When Ba5SrS2Se4 [C2/m] is calculated with PET-OMAD-S (machine-learned potential), the B0 is 41 GPa.
We ran GGA-PBEsol on Ta2VNi [P4/mmm] and found that its D(E) averaged from about 0.2 eV below to about 0.2 eV above EF is 1.050 states/eV per atom, its mean carrier speed at the Fermi energy is 3.237 10⁵ m/s, its G_VRH is 60.09 GPa, its E_VRH is 165.0 GPa, its elastic stiffness constant C11 is 289.0 GPa and its elastic stiffness constant C12 is 205.3 GPa.